When B solute at the Σ11 (113)/[1-10] symmetrical tilt grain boundary of bcc Mo (ground-state solute position, one solute per 0.99 nm² of boundary) is calculated with r2SCAN, the nearest Mo neighbor distance of the B solute is 2.20 angstrom, the Bader charge of solute B is -1.14 e and the Voronoi volume V_V of solute B is 10.5 Å^3.